First-principles data

crystal  symmetry  functional  ε_2 at 0.5 eV excluding the intraband (Drude) term  ε_2 at 0.75 eV excluding the intraband (Drude) term  ε_2 at 1 eV excluding the intraband (Drude) term  ε_2 at 1.25 eV excluding the intraband (Drude) term  ε_2 at 1.5 eV excluding the intraband (Drude) term  ε_2 at 2 eV excluding the intraband (Drude) term
YIrSn  Pnma  r²SCAN  51  47  33  23  15  11